DFT results

the reaction MoOCl4* → MoOCl3* + Cl* on Mo(110) precovered with 23.2 B per nm², 1.12 nm² cell by optB88-vdW//rev-vdW-DF2 (remark: the same calculation in rev-vdW-DF2 missed its lab check on clean surfaces' barriers; an adsorbed state may be short-lived) → activation energy from the adsorbed reactant 0.21 eV
gaseous Sb(OMe)⁺, doublet, cation of: methoxoantimony by ωB97X-D3(BJ) → zero-point energy 1.131 eV, lowest harmonic vibrational wavenumber 114 cm-1, maximum harmonic wavenumber ν̃_max 3197 cm-1
one Ar atom on free-standing pristine monolayer InSe, at the transition state for passing through by r2SCAN+rVV10 → sheet deformation energy 1.85 eV, total magnetization 0.00 Bohr magnetons
amorphous Ga-Zn oxide (Ga:Zn = 1:5), O atom (of a hydroxyl; neighbours Zn at 1.94 Å (which has 4 O), Zn at 2.08 Å (4 O), Zn at 2.12 Å (4 O); H at 0.967 Å; 0.97 Å from the defect) at interstitial H (charge +1; as a hydroxyl; nearest metals Zn at 2.4 Å, Zn at 2.6 Å, Zn at 2.6 Å, Zn at 2.6 Å and Zn at 2.7 Å) by r²SCAN (remark: not checked against measurements; a learned potential made the glass; without the cell's charged background, about 0.2 eV higher per unit of positive charge; with the core hole its sign may differ) → ΔE_B(O 1s, initial state) with respect to the pristine-film O average 1.19 eV, initial-state O 1s core-level binding energy shift relative to the same atom in the defect-free structure 1.38 eV
(101) surface of α-cristobalite SiO2 with 4.9 Q³ silanols/nm², band of the Si-O stretch of OH bonded to Ga and Si (mixed with the motion of the slab's own bonds; one mode per cell) at the reacting site after the step O-H* + GaMe3 → O-GaMe2* + CH4, in-plane cell area of 1.6 nm² by rev-vdW-DF2 (remark: not checked against measurements; the product may have lower forms) → IR band intensity per simulation cell (electric field along the surface normal) 45 km/mol
gaseous HfCpMe3, name: (cyclopentadienyl)trimethylhafnium by ωB97X-D3(BJ) → shortest distance from the central hafnium atom to a ligand carbon atom 2.228 Å, max. central atom-ligand distance d(Hf-C) 2.516 Å, C-Hf-C bond angle 105 °, C–Hf–Cg angle (Cg = Cp ring centroid) 114 °
an O vacancy in amorphous In-Ga-Zn oxide (In:Ga:Zn = 10:1:1), 25 sampled sites that can trap electrons, Fermi level at the conduction band minimum by r²SCAN (remark: a learned potential made the glass; not checked against measurements) → proportion of sites with equilibrium charge state +2 100 %
Ir(CH2CHCH2)2* → Ir(CH2CHCH2)(CH2CCH2)* + H* on Ir(211) by rev-vdW-DF2 (remark: this method puts whole depositions too far uphill) → ΔE_r (each adsorbed species calculated separately) -0.38 eV
hydroxylated m-ZrO2(-111) slab with 4.5 bridge-bonded OH per nm² of surface, O atom (in C3H5O2; bonded to C, and to Zr of the surface) of reacted EtCOOH (split into C3H5O2 (on Zr) and H (on O)), adsorbed at an areal density of 0.75/nm² by PBEsol ΔSCF on r2SCAN+rVV10 geometries (remark: not checked against measurements; other products may be lower) → core-level O 1s binding-energy shift (relative to O bonded to C in gaseous EtCOOH) -1.89 eV
amorphous form of Ga2O3, O atom (neighbours Ga at 1.86 Å (which has 4 O), Ga at 1.89 Å (5 O), Ga at 1.98 Å (4 O); 2.69 Å from the defect) at interstitial H (charge -1; as H on metal; nearest metals Ga at 1.6 Å, Ga at 2.3 Å, Ga at 2.6 Å, Ga at 2.7 Å and Ga at 3.1 Å) by LAK on r2SCAN geometries (remark: such values missed their lab check; a learned potential made the glass; usually not the lowest form at this charge; includes a lasting rearrangement of the glass) → C_Q(¹⁷O) 4.54 MHz, quadrupolar asymmetry parameter η_Q 0.67
tetragonal (P42/nmc) HfO2 with Ba on 3.12% of the cation sites and compensating vacancies on 1.56% of the O sites, clamped to the polar phase's (001) plane at +1% biaxial strain, in its own lowest orientation, one quasi-random Hf31BaO63 cell by GGA-PBEsol (remark: not checked against measurements; the tetragonal cell is distorted, and is tetragonal only on average) → shortest axis of the pseudocubic unit cell 5.070 Å, second-longest pseudocubic lattice parameter 5.071 Å, longest pseudocubic lattice constant 5.301 Å
MoF3(OH) + F channel of gas-phase MoF4(OH) dissociation by r2SCAN-D4//ωB97X-D3(BJ) (remark: not checked against measurements) → BDE(0 K) 4.64 eV
Ru(0001)-(2×2) with 0.25 ML of O in hcp sites, N atom (in NH2; bonded to 2 H, and to 2 Ru of the surface) of the adsorbed product of the step NH3 → NH2* + H* (NH3 dissociates at a bond to H), adsorbed at an areal density of 0.99/nm² by r2SCAN+rVV10 (remark: the product may have lower forms) → r(N-H) 1.02 Å, minimum N–Ru bond distance to the substrate 2.07 Å, length of the longest bond from nitrogen to surface ruthenium 2.14 Å, vertical distance above the highest heavy atom of the adsorbate-free surface 0.6 Å
amorphous InGaZnO4 (cooled at 270 K/ps), O atom (bonded to 1 In, 1 Ga and 1 Zn; 3.74 Å from the defect) at an O vacancy (charge +2; the missing O was bonded to 2 In and 1 Zn; nearest metals Zn at 2.0 Å, In at 2.0 Å, In at 2.6 Å, Ga at 3.1 Å and Ga at 3.2 Å) by r²SCAN (remark: not checked against measurements; a learned potential made the glass; without the cell's charged background, about 0.2 eV higher per unit of positive charge; with the core hole its sign may differ) → ΔE_B(O 1s, initial state) with respect to the pristine-film O average -0.17 eV, initial-state O 1s core-level binding energy shift relative to the same atom in the defect-free structure 0.08 eV
Ge in Fd-3m, inclusion of four hexagonally stacked layers on (111), both faces together by PBEsol on r2SCAN geometries (remark: not checked against measurements) → planar fault energy 146 mJ/m²
perovskite-structured BaTiO3 with 1 vacancy on the Ti sublattice and 2 on the O sublattice per 8 f.u., single-domain Cm phase, lowest-energy configuration sampled, clamped at its stress-free lattice, 0 K, pseudocubic axes ordered a ≤ b ≤ c by GGA-PBEsol (remark: the same calculation in r2SCAN+rVV10 missed its lab check; the cell is polar, so this may be a frozen ferroelectric's response) → ⟨ε_s⟩ 71.7, static dielectric constant along a 87.5, static relative permittivity along the b axis 87.5, static ε_r along c 40.2